{"compound": "gaseous Cl2O", "system": "name: dichlorine monoxide", "method": "ωB97M-V//ωB97X-D3(BJ)", "relative oxygen 2p contribution to the extra electron's molecular orbital (MO) in the highly stretched anion [%]": 68, "relative chlorine 3p contribution to the extra electron's molecular orbital (MO) in the highly stretched anion [%]": 30, "root-mean-square radius of the extra electron's orbital in the much stretched anion [Å]": 1.4}